{"compound": "Rb5Ba3WSb3O16", "space_group": "No. 1", "method": "hybrid DFT (HSE06)", "calculated Eg (direct) [eV]": 4.77, "calculated band gap with SOC [eV]": 4.77}
{"compound": "CaCu4Au3O12 (calcium copper gold oxide)", "space_group": "No. 204", "method": "DFT (r2SCAN)", "largest local moment [μB]": 0.76, "magnetization [T]": 0.04, "modulus of the electron spin polarization P(EF) [%]": 42, "energy change from FM to the most stable non-FM ordering [meV per magnetic atom]": -66}